Formula, Symmetry, Case, Functional, Remark, Result, observed
CdZnNBr(11-20) surface, R3m, 5.2 Å film, DFT (PBE), -, ionization energy 4.99 eV, -
Mg3Sb2As2P2, Cmm2, -, DFT (PBEsol), -, lattice constant a 8.672 Å; lattice constant b 8.838 Å; lattice constant c 6.220 Å, -
Mg2Pd3O8, P63mc, "Cu substituting for Pd, 1 in 6", DFT (PBEsol), doubtful, net spin moment of the cell 0.999 μB; largest spin moment on one atom 0.291 μB, -
La2ScInO6(010) surface, P21/c, 11.5 Å film, DFT (PBE), -, ionization energy 5.47 eV, -
Ge2Si, P21/m, "Si-site As, 1 in 8", PET-OMat-S (machine-learned potential), -, substitution energy 0.19 eV, -
AlInO3(11-20) surface, R3c, 10.3 Å film, r2SCAN meta-GGA, -, ionization energy 6.82 eV, -
Bi2Te3, -, 2D form, HSE06 hybrid DFT, -, electron affinity 4.29 eV, -
TiGeSi, C2/c, "(001) surface, 4.3 Å film", DFT (PBEsol), -, surface energy 1.79 J/m2, -
Fe2PtPd, P4/mmm, -, PET-OMat-S (machine-learned potential), -, elastic constant C44 103.5 GPa, -
HfTaV4, R-3m, -, PET-MAD-S 1.6 (machine-learned potential), -, energy of formation -0.03 eV/atom, -
Ba2YNbO6(110) surface, Fm-3m, 8.9 Å film, DFT (PBEsol), -, electron affinity 2.96 eV, -
TlAs(110) surface, F-43m, 13.5 Å film, DFT (PBE), doubtful: the gap is so narrow that the bands may be crossed or inverted, calculated smallest direct gap 0.021 eV, -
ordered SnS0.5Se0.5(100) surface, Pmn21, 8.2 Å film, HSE06 hybrid DFT, -, calculated smallest direct gap 1.586 eV, -
Mg6Al2ScGaO12, Pm, -, B3LYP, doubtful: it includes the strain energy of another functional's geometry, energy of mixing from Mg3AlGaO6 and Mg3AlScO6 in the R3m structure -3.455 meV/atom, -
Sn3Se4S2, P-1, "2D form, 2 layers", PBE+D3(BJ), doubtful, mean electron mass 0.33 m_e, -
Co2NiSi6(10-10) surface, P-3m1, 13.0 Å film, DFT (PBEsol), -, mean distance to the nearest neighbour 2.276 Å; distance between the film's outermost nuclei 11.83 Å; shortest distance between two atoms 2.252 Å, -
ordered CdS0.5Se0.5, P3m1, "neutral S vacancy, 36-atom cell, from the pure elements", r2SCAN meta-GGA, doubtful: it includes the strain energy of another functional's geometry, defect formation energy 3.41 eV, -
SnGe2N4, Pm, -, r2SCAN+SOC, -, volume 13.6 Å³/atom, -
ZnO, P42/mnm, "(100) surface, 5.6 Å film", DFT (PBE), -, electron affinity 4.06 eV, ZnO (P63mc): electron affinity = 4.5 eV
β-Si3N4, P63/m, "N-site C (site 1 of 2), 1 in 16", vdW-DF-cx, -, calculated widest gap near the Fermi level 2.656 eV; calculated gap between filled and empty levels 0.207 eV, undoped Si3N4 (amorphous): band gap = 5.0 eV (298 K)
Au2PTe3I2, Pm, -, DFT-LDA, doubtful: it includes the strain energy of another functional's geometry, energy of formation -0.09 eV/atom, -
ordered W0.5Mo0.5SSe, P-6m2, "neutral interstitial Se, 24-atom cell", PBE+D3(BJ), -, largest shift of a host atom 0.974 Å, -
PdCo2(10-10) surface, P63/mmc, 14.5 Å film, DFT (PBEsol), -, net moment 1.38 μB/atom, -
Sc2InN3(100) surface, C2/m, 14.4 Å film, DFT (PBEsol), -, electron affinity 3.84 eV, -